amorphous SiO2 with a surface F coverage of 4.1 nm⁻², etch step (*O)3SiF + H2O(g) → (*O)2SiF(OH) + *OH (H2O breaking the Si-O back bond), Si site, starting coordination 1 F (1.56 Å) + 3 O (1.61, 1.62, 1.64 Å), rupture of the 1.62 Å bond, lateral cell area 1.45 nm² / transition-state theory on RPBE//r2SCAN+rVV10 (remark: r2SCAN+rVV10 missed its lab check on barriers; one patch of a glass that a learned potential made; one site of one small amorphous model; the surface is metastable, as it has a lower form) / log10 of the rate of crossing the barrier in s⁻¹ (from the gas at 1 Torr, per free site, 25 °C): -18.7 / log10 of the rate of crossing the barrier in s⁻¹ (from the gas at 1 Torr, per free site, 250 °C): -9.9 / log10 of the rate of crossing the barrier in s⁻¹ (from the gas at 1 Torr, per free site, 600 °C): -5.1